r²SCAN run on wurtzite GaN (P63mc), F on N's site next to Mg on Ga's site, charge -1 finished: Bader charge on a single Ga atom at 2.3 Å from the defect centre = 1.32 e, Bader charge on a single Ga atom at 2.5 Å from the defect centre, the lower of 2 distinct values there = 0.92 e, Bader charge on a single Ga atom at 2.5 Å from the defect centre, the higher of 2 distinct values there = 1.67 e, Bader charge on a single N atom at 2.5 Å from the defect centre = -1.71 e, Bader charge on a single N atom at 2.7 Å from the defect centre = -1.73 e, Bader charge on a single N atom at 2.8 Å from the defect centre = -1.74 e
r2SCAN on r2SCAN+rVV10 geometries run on bare β-Ga2O3 (010) surface, surface Ga atom (bonded to 3 O, and to Cl of the adsorbate; 0.1 Å above the adsorbate-free surface's top heavy atom; Ga-O 1.82 to 1.91 Å, Ga-adsorbate Cl 2.22 Å) beside reacted HfCl4 (split into Cl3Hf (on Ga and O) and Cl (on Ga)), θ = 0.73 nm⁻² (remark: the surface is metastable, as it has a lower form; other products may be lower) finished: ground-state q_Bader(Ga) = 1.80 e, final-state Bader charge of Ga, including the core-hole charge = 2.14 e
r²SCAN run on zinc-blende gallium phosphide (F-43m), N_P-V_P complex, net charge -1 e finished: Bader charge on a single Ga atom at 5.7 Å from the defect centre = 0.79 e, Bader charge on a single P atom at 5.8 Å from the defect centre = -0.80 e, Bader charge on a single Ga atom at 6.4 Å from the defect centre = 0.79 e